Calculated properties

r²SCAN+rVV10 shifted to the HSE06 gap run on ordered Rb1.5Li0.5CuCl4 (No. 12) finished: refractive index extrapolated to infinite wavelength = 1.76, electronic dielectric constant = 3.11, optical constant n at 589 nm = 2.05, birefringence in the long-wavelength limit = 0.099, double refraction for 589 nm light = 0.594, direct absorption onset at α = 1 μm⁻¹ = 2.21 eV
r²SCAN+rVV10 shifted to the HSE06 gap run on C6H15ClN2S (P-1) finished: refractive index extrapolated to infinite wavelength = 1.69, electronic dielectric constant = 2.84, optical constant n at 589 nm = 1.71, birefringence in the long-wavelength limit = 0.165, double refraction for 589 nm light = 0.192, Abbe no. = 32
r²SCAN shifted to the HSE06 gap run on Rb2LiSbF6 (No. 225) finished: refractive index extrapolated to infinite wavelength = 1.62, electronic dielectric constant = 2.62, optical constant n at 589 nm = 1.64, Abbe no. = 34, direct absorption onset at α = 1 μm⁻¹ = 5.78 eV, theoretical onset energy in excess of the band gap E_g = 0.34 eV
r²SCAN+rVV10 shifted to the HSE06 gap run on C11H10ClNO3 (No. 4) finished: refractive index extrapolated to infinite wavelength = 1.83, electronic dielectric constant = 3.35, optical constant n at 589 nm = 1.92, birefringence in the long-wavelength limit = 0.507, double refraction for 589 nm light = 0.656, direct absorption onset at α = 1 μm⁻¹ = 3.68 eV
r²SCAN shifted to the HSE06 gap run on CaZn2F6 (No. 12) finished: refractive index extrapolated to infinite wavelength = 1.44, electronic dielectric constant = 2.08, optical constant n at 589 nm = 1.45, birefringence in the long-wavelength limit = 0.008, double refraction for 589 nm light = 0.009, Abbe no. = 93
r²SCAN+rVV10 shifted to the HSE06 gap run on La3CuSe6 (P21/m) finished: refractive index extrapolated to infinite wavelength = 3.02, electronic dielectric constant = 9.09, optical constant n at 589 nm = 4.55, birefringence in the long-wavelength limit = 0.909, double refraction for 589 nm light = 3.858, direct absorption onset at α = 1 μm⁻¹ = 1.88 eV
r²SCAN+rVV10 shifted to the HSE06 gap run on C20H36NiS8 (No. 2) finished: refractive index extrapolated to infinite wavelength = 2.45, electronic dielectric constant = 6.02, optical constant n at 589 nm = 1.78, birefringence in the long-wavelength limit = 1.659, double refraction for 589 nm light = 0.601, direct absorption onset at α = 1 μm⁻¹ = 0.85 eV
r²SCAN+rVV10 shifted to the HSE06 gap run on CsCuAuBr6 (P1) finished: refractive index extrapolated to infinite wavelength = 2.18, electronic dielectric constant = 4.77, optical constant n at 589 nm = 2.78, birefringence in the long-wavelength limit = 0.617, double refraction for 589 nm light = 1.423, direct absorption onset at α = 1 μm⁻¹ = 2.00 eV
r²SCAN shifted to the HSE06 gap run on Bi3In5O12 (No. 230) finished: refractive index extrapolated to infinite wavelength = 2.24, electronic dielectric constant = 5.00, optical constant n at 589 nm = 2.33, Abbe no. = 17, direct absorption onset at α = 1 μm⁻¹ = 3.74 eV, theoretical onset energy in excess of the band gap E_g = 0.12 eV
r²SCAN+rVV10 shifted to the HSE06 gap run on SrLaAgS3 (No. 12) finished: refractive index extrapolated to infinite wavelength = 2.43, electronic dielectric constant = 5.90, optical constant n at 589 nm = 2.62, birefringence in the long-wavelength limit = 0.032, double refraction for 589 nm light = 0.105, direct absorption onset at α = 1 μm⁻¹ = 2.39 eV
r²SCAN shifted to the HSE06 gap run on Ag2Sc2US6 (C2/m) finished: refractive index extrapolated to infinite wavelength = 2.44, electronic dielectric constant = 5.97, optical constant n at 589 nm = 2.59, birefringence in the long-wavelength limit = 0.133, double refraction for 589 nm light = 0.184, direct absorption onset at α = 1 μm⁻¹ = 2.54 eV
r²SCAN+rVV10 shifted to the HSE06 gap run on C10H20CdN10O10 (No. 2) finished: refractive index extrapolated to infinite wavelength = 1.69, electronic dielectric constant = 2.87, optical constant n at 589 nm = 1.73, birefringence in the long-wavelength limit = 0.331, double refraction for 589 nm light = 0.375, Abbe no. = 26